{"compound": "MoIr2Co", "space_group": "Amm2", "method": "MACE-MPA-0 (machine-learned potential)", "volume [Å³ per atom]": 14}
{"compound": "PdP2 (palladium diphosphide)", "space_group": "Pa-3", "method": "DFT-LDA", "volume [Å³ per atom]": 15}
{"compound": "C4H9PO4Se", "space_group": "Pc", "method": "r²SCAN+D3(BJ)-ATM", "volume [Å³ per atom]": 11}
{"compound": "LaFeSi", "space_group": "P4/nmm", "system": "under biaxial strain of -3% in the (100) plane", "method": "DFT (PBEsol)", "volume [Å³ per atom]": 18}
{"compound": "InSb3Al4N8", "space_group": "R3m", "method": "DFT (PBEsol)", "volume [Å³ per atom]": 14}
{"compound": "VSn3S8", "space_group": "P3m1", "method": "rev-vdW-DF2", "volume [Å³ per atom]": 22}
{"compound": "Ru6CuRhAl16", "space_group": "C2/m", "method": "r2SCAN meta-GGA", "volume [Å³ per atom]": 14}
{"compound": "UBC (uranium borocarbide)", "space_group": "Cmcm", "system": "under biaxial strain of +1.6% in the (001) plane", "method": "HSE06 hybrid DFT", "volume [Å³ per atom]": 12}